PET-MAD-S 1.6 (machine-learned potential) run on rhombohedral ordered InP₀.₅Sb₀.₅ (R3m) (remark: without LO-TO splitting) finished: maximum zone-center phonon frequency (no LO-TO splitting) = 297 cm⁻¹
SevenNet-0 (machine-learned potential) run on hexagonal HfTe (P-6m2) (remark: without LO-TO splitting) finished: maximum zone-center phonon frequency (no LO-TO splitting) = 169 cm⁻¹
MACE-MPA-0 (machine-learned potential) run on orthorhombic CuAl₅ (Amm2) (remark: without LO-TO splitting) finished: maximum zone-center phonon frequency (no LO-TO splitting) = 286 cm⁻¹
MACE-MPA-0 (machine-learned potential) run on tetragonal Na₄RhO₄ (I4/m) (remark: without LO-TO splitting) finished: maximum zone-center phonon frequency (no LO-TO splitting) = 600 cm⁻¹